Simulation summary

Calculations on a Zn atom (bonded to 4 O; 3.60 Å from the defect) at an O vacancy (charge 0; the missing O was bonded to 1 Ga and 2 Zn; nearest metals Zn at 1.8 Å, Zn at 2.4 Å, Ga at 3.5 Å, Zn at 3.6 Å and Zn at 3.6 Å) in InGaZnO<sub>4</sub> (amorphous) with r²SCAN (remark: such values missed their lab check; a learned potential made the glass; it may ionize in a larger cell; includes a lasting rearrangement of the glass; the sign means little, as η is near 1) yield a C_Q(⁶⁷Zn) of 42.5 MHz and a quadrupolar asymmetry parameter η<sub>Q</sub> of 0.98.
With LAK on r²SCAN geometries, we obtain for a Zn atom (bonded to 5 O; 3.94 Å from the defect) at an O vacancy (charge 0; the missing O was bonded to 2 Ga and 1 Zn; nearest metals Zn at 1.6 Å, Ga at 1.6 Å, Ga at 2.7 Å, Zn at 3.7 Å and Ga at 3.7 Å) in amorphous Ga-Zn mixed oxide with a molar Ga-to-Zn ratio of 1:1 (remark: such values missed their lab check; a learned potential made the glass) a C_Q(⁶⁷Zn) of -26.6 MHz.
Calculations on a Zn atom (bonded to 3 O and 1 H; to 4 O without the defect; 1.77 Å from the defect) at an O vacancy holding one H (charge +1; as H on metal; the missing O was bonded to 1 Ga and 2 Zn; nearest metals Ga at 1.8 Å, Zn at 2.0 Å, Zn at 2.5 Å, Zn at 3.5 Å and Zn at 3.7 Å) in amorphous In-Ga-Zn oxide (In:Ga:Zn = 1:1:2) with r²SCAN (remark: such values missed their lab check; a learned potential made the glass) yield a C_Q(⁶⁷Zn) of -24.6 MHz and a quadrupolar asymmetry parameter η<sub>Q</sub> of 0.62.
Calculations on a Zn atom (bonded to 4 O at 1.91 to 2.06 Å) in amorphous In-Zn mixed oxide with a molar In-to-Zn ratio of 1:1 (defect-free, melt-quenched sample 3) with r²SCAN (remark: such values missed their lab check; a learned potential made the glass) yield a C_Q(⁶⁷Zn) of -17.5 MHz and a quadrupolar asymmetry parameter η<sub>Q</sub> of 0.69.
With HSE06 on r²SCAN geometries, we obtain for a Zn atom (bonded to 4 O at 1.95 to 2.06 Å) in amorphous In-Ga-Zn oxide (In:Ga:Zn = 1:1:4) (defect-free, quenched sample 1) (remark: such values missed their lab check; a learned potential made the glass; the sign means little, as η is near 1) a C_Q(⁶⁷Zn) of 11.7 MHz.
Calculations on a Zn atom (bonded to 3 O; to 4 O without the defect; 3.55 Å from the defect) at an O vacancy holding one H (charge +1; as H on metal; the missing O was bonded to 2 In and 2 Zn; nearest metals Zn at 2.0 Å, In at 2.2 Å, Zn at 2.2 Å, In at 2.3 Å and Ga at 3.7 Å) in amorphous In-Ga-Zn-O (In:Ga:Zn = 5:1:6) with HSE06 on r²SCAN geometries (remark: such values missed their lab check; a learned potential made the glass) yield a C_Q(⁶⁷Zn) of 51.3 MHz.
With r²SCAN, we obtain for a Zn atom (bonded to 5 O; 3.83 Å from the defect) at an O vacancy holding one H (charge +1; as H on metal; the missing O was bonded to 3 In and 1 Ga; nearest metals Ga at 1.8 Å, In at 2.2 Å, In at 2.3 Å, In at 2.3 Å and In at 3.4 Å) in amorphous In-Ga-Zn-O (In:Ga:Zn = 5:1:3) (remark: such values missed their lab check; a learned potential made the glass) a C_Q(⁶⁷Zn) of -8.0 MHz and a quadrupolar asymmetry parameter η<sub>Q</sub> of 0.70.
Calculations on a Zn atom (bonded to 4 O at 1.88 to 2.02 Å) in amorphous In-Ga-Zn-O (In:Ga:Zn = 2:1:1) (defect-free, melt-quenched sample 3) with HSE06 on r²SCAN geometries (remark: such values missed their lab check; a learned potential made the glass) yield a C_Q(⁶⁷Zn) of 21.6 MHz.